Ti₆V₆CrCu₂ in Fmmm; r2SCAN meta-GGA; mean distance from Cr to its 8 nearest neighbours: 2.623 Å
NbCr₂W₂ in Cm; r2SCAN meta-GGA; mean distance from Cr to its 8 nearest neighbours: 2.651 Å; mean distance from Nb to its 8 nearest neighbours: 2.681 Å